DFT results

amorphous Ge44Sb20Te30Se6 by r²SCAN with HSE06's shift (remark: a learned potential made the glass; this method failed a lab check: Tauc gap, between like materials) => calculated Tauc gap 0.367 eV
glassy Te₃₉Ge₃₅Se₂₆ by r²SCAN with HSE06's shift (remark: a learned potential made the glass; this method failed a lab check: Tauc gap, between like materials) => calculated Tauc gap 0.782 eV
amorphous Si57Al30Y13 oxide by r²SCAN with HSE06's shift (remark: a learned potential made the glass) => calculated Tauc gap 6.61 eV, refractive index at 633 nm 1.586
glassy Al₀.₃₆Si₀.₃₁Mg₀.₁₇Zr₀.₁₆O₀.₆₆N₀.₆₆ by r²SCAN with HSE06's shift (remark: a learned potential made the glass) => calculated Tauc gap 3.79 eV, refractive index at 633 nm 1.977
amorphous Pb50Ba40Bi10 oxide by r²SCAN with HSE06's shift (remark: a learned potential made the glass) => calculated Tauc gap 2.52 eV, refractive index at 633 nm 2.205
amorphous Ge11Sb11Se66Te12 by r²SCAN with HSE06's shift (remark: a learned potential made the glass; this method failed a lab check: Tauc gap, between like materials) => calculated Tauc gap 1.22 eV
glassy Si₀.₅₃B₀.₄₇O₁.₅₁N₀.₁₇ by r²SCAN with HSE06's shift (remark: a learned potential made the glass) => calculated Tauc gap 6.33 eV, refractive index at 633 nm 1.515
glassy SiO₂-B₂O₃ (26.6 mol% B₂O₃, balance SiO₂) by r²SCAN with HSE06's shift (remark: a learned potential made the glass) => calculated Tauc gap 8.33 eV, refractive index at 633 nm 1.476
glassy Nb₂O₅/SiO₂-doped TiO₂ (11.1 mol% Nb₂O₅ and 6.7 mol% SiO₂) by r²SCAN with HSE06's shift (remark: a learned potential made the glass) => calculated Tauc gap 4.07 eV, refractive index at 633 nm 2.333
glassy SiO₂-MgO (41 mol% MgO, balance SiO₂) by r²SCAN with HSE06's shift (remark: a learned potential made the glass) => calculated Tauc gap 6.06 eV, refractive index at 633 nm 1.559
glassy SiO₂-B₂O₃-ZnO (14.3 mol% B₂O₃ and 13.7 mol% ZnO, balance SiO₂) by r²SCAN with HSE06's shift (remark: a learned potential made the glass) => calculated Tauc gap 5.92 eV, refractive index at 633 nm 1.499
glassy Si₀.₆₅B₀.₃₅O₁.₃₃N₀.₃₃ by r²SCAN with HSE06's shift (remark: a learned potential made the glass) => calculated Tauc gap 5.68 eV, refractive index at 633 nm 1.568
glassy Si₀.₆Al₀.₄O₁.₆₇N₀.₀₉ by r²SCAN with HSE06's shift (remark: a learned potential made the glass) => calculated Tauc gap 6.18 eV, refractive index at 633 nm 1.562
amorphous B70Si30 oxynitride with 40% N by r²SCAN with HSE06's shift (remark: a learned potential made the glass) => calculated Tauc gap 5.06 eV, refractive index at 633 nm 1.639
glassy B₂O₃-CaO-SiO₂-Al₂O₃ (31 mol% CaO, 28.2 mol% SiO₂ and 5.6 mol% Al₂O₃, balance B₂O₃) by r²SCAN with HSE06's shift (remark: a learned potential made the glass) => calculated Tauc gap 6.82 eV, refractive index at 633 nm 1.556
glassy Se₄₀Si₃₉Ge₂₁ by r²SCAN with HSE06's shift (remark: a learned potential made the glass; this method failed a lab check: Tauc gap, between like materials) => calculated Tauc gap 1.32 eV